{"compound": "diamond cubic Si", "space_group": "Fd-3m", "system": "interstitial Re, net spin 1 μB at charge 0 and 2 μB at charge -1", "method": "HSE06", "remark": "the spin is unsure; such energies were too low in their lab check", "vertical photoionization energy for electron emission from charge state -1 [eV]": 0.08, "classical (Franck-Condon) emission energy for radiative hole capture at charge -1 [eV]": 1.06, "optical ionization energy (vertical) for hole detrapping from charge 0 [eV]": 1.11}